Simulation summary

Al2AsP (space group R-3m) by r2SCAN (remark: doubtful: it includes the strain energy of another functional's geometry) -> energy of formation -0.3 eV per atom